r²SCAN run on Ba₅CAs₂ (space group No. 12) finished: density = 3.68 g/cc, decomposition energy (negative if stable) = 31 meV per atom, cohesive energy of the solid = 3.79 eV per atom, density of states at the Fermi level = 0.42 per eV per atom